Simulation summary

lutetium scandium nitride LuSc4N5 in I4/m
functional: DFT (PBEsol)
remark: without LO-TO splitting
highest optical phonon frequency at Γ: 566 cm^-1

O2SeSr3 in P-3m1, lattice fixed to that of Sr3O2S
functional: DFT (PBEsol)
remark: without LO-TO splitting
highest optical phonon frequency at Γ: 400 cm^-1